DFT results

1. bare Ru(0001) surface, tetrakis(ethylmethylamido)hafnium adsorbed, 1.01 nm² cell: r2SCAN+rVV10 (remark: crowded by its periodic images) d(Hf_ads–Ru_surf), shortest 2.86 angstrom, d(N_ads–Ru_surf), shortest 2.24 angstrom, maximum relative elongation of the molecule's Hf–N bonds on adsorption 5 %, net charge of the adsorbed molecule by Bader charge analysis 0.02 e